At the optB88-vdW//rev-vdW-DF2 level, the reaction Ir(EtCp)(CO)2* → Ir(EtCp)(CO)* + CO* on Ir(111) precovered with 5.6 NH per nm² (slab cell with a surface area of 1.61 nm²) (remark: the same calculation in rev-vdW-DF2 missed its lab check on clean surfaces' barriers; the layer has a lower arrangement that the search missed; the barrier may be too high, as the path starts above the reactants' lowest state; the layer rearranges into a higher form than its reference, and a lower one may exist; the search may have missed a lower arrangement of the layer) shows a TS energy vs. gas-phase reactant of -1.59 eV.
At the RPBE//rev-vdW-DF2 level, the reaction NiCp(NO)* → Ni(cyclo[CCHCHCHCH])(NO)* + H* on Si-terminated NiSi2(111) precovered with 7.8 H per nm² (slab cell with a surface area of 1.15 nm²) (remark: the surface itself rearranges; the layer rearranges into a higher form than its reference, and a lower one may exist) shows a TS energy vs. gas-phase reactant of 2.63 eV.
At the r²SCAN+rVV10//rev-vdW-DF2 level, the surface reaction H2O_ads → OH_ads + H_ads on Mo(321) with 6.3 × 10¹⁴ cm⁻² of preadsorbed I (slab cell with a surface area of 1.11 nm²) (remark: the same calculation in rev-vdW-DF2 missed its lab check on clean surfaces' barriers; any barrier to entering the layer is left out) shows a TS energy vs. gas-phase reactant of -0.31 eV.
According to r²SCAN+rVV10//rev-vdW-DF2, the decomposition of surface-bound CH3CH(CH3)OH to surface-bound CH3CH(CH3)O and H on Rh(111) with 3.0 coadsorbed PF3 per nm² (slab cell with a surface area of 1.01 nm²) (remark: the same calculation in rev-vdW-DF2 missed its lab check on clean surfaces' barriers; any barrier to entering the layer is left out; the slab's lower magnetic state isn't used) has a TS energy vs. gas-phase reactant of -0.27 eV.